Task: estimate the r²SCAN + Landauer transport result for Mn substituting for Ni at the Σ3 (111)[1-10] symmetric tilt grain boundary in CsCl-type NiAl (solute coverage 1.76 atoms/nm²) (remark: this method missed its lab check on pure metals' clean boundaries; what a magnetic solute adds depends strongly on the functional; may not be converged).
Answer: RA of the spin-up channel alone 1.46 fΩ m² and AR_↓ 2.05 fΩ m²

Q: What does LDA + Landauer transport give for Mo at the Σ5 (310)[001] symmetric tilt grain boundary in fcc Cu (substituting for Cu, 2.47 solute atoms per nm²) (remark: the same calculation in r2SCAN missed its lab check on pure metals' clean boundaries; what a magnetic solute adds depends strongly on the functional; the functionals differ on the solute's moment; may not be converged; its magnetic state is unsure)?
A: The RA of the spin-up channel alone is 1.30 fΩ m² and the AR_↓ is 1.30 fΩ m².

Q: What does PBEsol + Landauer transport give for Co guest atoms at the symmetric (11-22)[1-100] tilt boundary of hcp Ru (dopant on Ru site, 4.23 dopant atoms/nm²) (remark: the same calculation in r2SCAN missed its lab check on pure metals' clean boundaries; the functionals differ widely on the added resistance; what a magnetic solute adds depends strongly on the functional; the functionals differ on the solute's moment; may not be converged; its magnetic state is unsure)?
A: The RA of the spin-up channel alone is 0.884 fΩ m² and the AR_↓ is 0.884 fΩ m².

Q: What does PBEsol + Landauer transport give for Mn substituting for Ru at the Σ3 (112)[1-10] symmetric tilt grain boundary in CsCl-type RuAl (solute coverage 2.29 atoms/nm²) (remark: the same calculation in r2SCAN missed its lab check on pure metals' clean boundaries; what a magnetic solute adds depends strongly on the functional; may not be converged)?
A: The RA of the spin-up channel alone is 1.78 fΩ m² and the AR_↓ is 1.88 fΩ m².

Q: What does r²SCAN + Landauer transport give for Ni at the Σ11 (113)[1-10] STGB in fcc Rh (dopant on Rh site, 1.19 dopant atoms/nm²) (remark: this method missed its lab check on pure metals' clean boundaries; what a magnetic solute adds depends strongly on the functional; the functionals differ on the solute's moment; may not be converged)?
A: The RA of the spin-up channel alone is 0.454 fΩ m² and the AR_↓ is 0.409 fΩ m².

Task: estimate the r²SCAN + Landauer transport result for the Σ5 (430)/(100)[001] asymmetric tilt grain boundary in fluorite CoSi2 (remark: this method missed its lab check on pure metals' clean boundaries).
Answer: RA of the spin-up channel alone 4.65 fΩ m² and AR_↓ 5.37 fΩ m²

Q: What does PBEsol + Landauer transport give for Mn_Al substitution at the Σ5 (310)[001] STGB in Cu3Au-type Al3Sc (solute coverage 1.89 atoms/nm²) (remark: the same calculation in r2SCAN missed its lab check on pure metals' clean boundaries; the functionals differ widely on the added resistance; what a magnetic solute adds depends strongly on the functional; may not be converged)?
A: The RA of the spin-up channel alone is 3.66 fΩ m² and the AR_↓ is 3.79 fΩ m².